HfZn₂SiO₆ in No. 146 by PBEsol+U → atomic volume 9.6 Å^3/atom